crystal, symmetry, functional, calculated smallest direct gap [eV]
AlYIn2N4, Cm, HSE06, 1.964
ordered CdScAl0.5Ga0.5O4, Pm, r²SCAN, 2.510